DFT results

a-La26.2Al5Si5Ti2.3O61.5 | r2SCAN+rVV10 (remark: a learned potential made the glass) | density 5.468 g/cm^3 | modulus of elasticity in tension 80.2 GPa | average coordination number of the cations 6.07 | mean bond length 2.325 angstrom | formation energy -3.58 eV/atom
a-Al24Si18.1O29.5N28.4 | r2SCAN+rVV10 (remark: a learned potential made the glass) | density 3.039 g/cm^3 | modulus of elasticity in tension 191 GPa | average coordination number of the cations 4.18 | mean bond length 1.790 angstrom | formation energy -2.12 eV/atom
amorphous Zr82Sc18 oxide | DFT-r2SCAN (remark: a learned potential made the glass) | ε(0) 22.7
a-La18.1Zr11.5Y4.1Si3.3O63 | r2SCAN with HSE06's shift (remark: a learned potential made the glass) | calculated Tauc gap 5.32 eV | optical constant n at 633 nm 2.044
amorphous B60Al40 oxide | r2SCAN with HSE06's shift (remark: a learned potential made the glass) | calculated Tauc gap 6.87 eV | optical constant n at 633 nm 1.551
a-In28.7Zn7.9Ga5O58.4 | r2SCAN with HSE06's shift (remark: a learned potential made the glass) | optical constant n at 633 nm 2.135
a-La18.2Si18.2O63.6 | DFT-r2SCAN (remark: a learned potential made the glass) | formation energy -3.363 eV/atom
amorphous Al40Hf34Ta14Ti12 oxide | r2SCAN with HSE06's shift (remark: a learned potential made the glass) | calculated Tauc gap 4.34 eV | optical constant n at 633 nm 1.993
amorphous germanium-arsenic-tellurium-sulfur (18 at.% Ge, 41 at.% As, 5.7 at.% Te and 35.3 at.% S) | a learned potential | density 3.729 g/cm^3 | number density (ρ_N) 35.97 atoms/nm³ | average coordination 2.779
amorphous germanium-arsenic-selenium (11 at.% Ge, 8 at.% As and 81 at.% Se) | DFT-r2SCAN (remark: a learned potential made the glass) | ε(0) 8.66
iron-boron-phosphorus metallic glass (62 at.% Fe, 19 at.% B and 19 at.% P) | DFT-r2SCAN (remark: a learned potential made the glass) | density 6.667 g/cm^3 | mean coordination number ⟨r⟩ 11.1 | mean bond length 2.429 angstrom | formation energy -0.0896 eV/atom
amorphous germanium-silicon-antimony-selenium (15 at.% Ge, 19 at.% Si, 12 at.% Sb and 54 at.% Se) | r2SCAN with HSE06's shift (remark: a learned potential made the glass; this method failed a lab check: Tauc gap, between like materials) | calculated Tauc gap 1.39 eV
amorphous silicon-arsenic-selenium-sulfur (7 at.% Si, 20 at.% As, 58.4 at.% Se and 14.6 at.% S) | DFT-HSE06 (remark: a learned potential made the glass) | calculated E_g excluding tail states 2.35 eV
amorphous Al50Hf29Sc21 oxide | DFT-r2SCAN (remark: a learned potential made the glass) | ε(0) 13.6
a-Al30.3Si8.1O61.6 | DFT-r2SCAN (remark: a learned potential made the glass) | ε(0) 7.71
amorphous germanium-arsenic-selenium-sulfur (29 at.% Ge, 22 at.% As, 27 at.% Se and 22 at.% S) | r2SCAN with HSE06's shift (remark: a learned potential made the glass) | optical constant n at 1550 nm 2.852